DFT results

Formula  Case  Method  Remark  Proportion of the valence band edge derived from nitrogen states  Proportion of the valence band edge derived from oxygen states  Proportion of the valence band edge derived from magnesium states  Oxygen character of the conduction-band-edge states  Magnesium character of the conduction-band-edge states  Aluminum character of the conduction-band-edge states
rock-salt MgO with 1 Al for Mg and 1 N for O in 16 formula units  lowest arrangement found, stress-free, space group I4mm  r2SCAN+rVV10  not checked against measurements  0.58  0.33  0.09  0.48  0.43  0.06